## interstitial O segregated to the CoAl(110)/3C-SiC(111) interface with Si termination of the SiC, areal solute density 1/0.90 nm⁻², commensurate 8:11 surface cells, θ = 12.4°, ε(SiC) = 3.1%, -3.3%
r2SCAN meta-GGA results
remark: not checked against measurements; an idealized interface, with no sites tried inside the SiC; may not be fully relaxed; the host has moments that may be an artifact; the interface was relaxed in a higher electronic state; includes a transfer of charge that parted faces wouldn't have
E<sub>seg</sub>,FS (interstitial site in bulk CoAl, solute on the SiC fracture surface, negative if favourable): -4.44 eV